* In6AlAs7 (R3): DD-r²SCANH with spin-orbit coupling DD-r²SCANH direct–fundamental gap difference E$_{g}$,dir − E$_{g}$ 0.00 eV
* monoclinic IrSiP$_{3}$ (Pc): DD-r²SCANH with spin-orbit coupling DD-r²SCANH direct–fundamental gap difference E$_{g}$,dir − E$_{g}$ 0.13 eV
* Hg3BeTe4 (P-43m): DD-r²SCANH with spin-orbit coupling DD-r²SCANH direct–fundamental gap difference E$_{g}$,dir − E$_{g}$ 0.00 eV
* PbGaF7 (C2/m): DD-r²SCANH with spin-orbit coupling DD-r²SCANH direct–fundamental gap difference E$_{g}$,dir − E$_{g}$ 0.00 eV
* Cs2GeSb2 (Ibam): DD-r²SCANH with spin-orbit coupling DD-r²SCANH direct–fundamental gap difference E$_{g}$,dir − E$_{g}$ 0.15 eV
* Y2O2Te (P-3m1): DD-r²SCANH with spin-orbit coupling DD-r²SCANH direct–fundamental gap difference E$_{g}$,dir − E$_{g}$ 0.13 eV
* monoclinic SrCa$_{2}$GeS$_{4}$ (P2$_{1}$/c): DD-r²SCANH with spin-orbit coupling DD-r²SCANH direct–fundamental gap difference E$_{g}$,dir − E$_{g}$ 0.00 eV
* cubic CaMgTe$_{2}$ (Fd-3m): DD-r²SCANH with spin-orbit coupling DD-r²SCANH direct–fundamental gap difference E$_{g}$,dir − E$_{g}$ 0.00 eV